DFT results

compound	symmetry	method	remark	formation energy per atom [eV atom⁻¹]	measured
spinel CdGa2O4	Fd-3m	DFT (LDA)	-	-2.00	formation enthalpy -1355 kJ/mol (298 K)
Y2Pt3PdSi2	P3m1	TPSS	doubtful: it includes the strain energy of another functional's geometry	-1.01	-